NaBiZr2O6 in P4/mmm was studied in GGA-PBE, where its average volume per atom equals 14.2 Å³/atom.

Within LDA (VWN), EuCo2Si2 in I4/mmm ((001) plane strained biaxially by -1%) is found to have a magnetic moment of 1.36 μ_B/atom.

BaScGeH in P-6m2 was studied in HSE06 hybrid DFT (remark: doubtful: the gap is so narrow that the bands may be crossed or inverted), where its calculated E_gap equals 0.13 eV.

Within DFT-LDA, ordered W0.5Mo0.5N in P-3m1 ((0001) plane strained biaxially by +2%) is found to have a calculated E_gap of 0.00 eV.